{"compound": "Rb2Na3InS4", "space_group": "P4_2/mcm", "method": "DFT-PBE", "net spin moment [μ_B/atom]": 0.00}
{"compound": "AcMn7O12", "space_group": "Im-3", "system": "double counting: following, kelvin: 600", "method": "PBEsol+DMFT at 600 K, paramagnetic", "paramagnetic DMFT band gap [eV]": 0.0, "largest dynamically screened local magnetic moment along a single axis in the paramagnetic phase (DMFT) [Bohr magnetons]": 4.0, "largest equal-time local moment along one axis in DMFT [Bohr magnetons]": 4.04}
{"compound": "Li2V5F12", "space_group": "R-3", "method": "r2SCAN+U", "remark": "the magnetic order is undecided", "maximum local magnetic moment [Bohr magnetons]": 2.28, "magnetisation μ_0M [T]": 0.15, "E(lowest non-FM order) − E(FM) [meV per magnetic atom]": -94}
{"compound": "HfMnCo2", "space_group": "Fm-3m", "method": "DFT (r2SCAN)", "maximum local magnetic moment [Bohr magnetons]": 3.49, "magnetisation μ_0M [T]": 1.09, "modulus of the electron spin polarization P(E_F) [%]": 64, "E(lowest non-FM order) − E(FM) [meV per magnetic atom]": 149}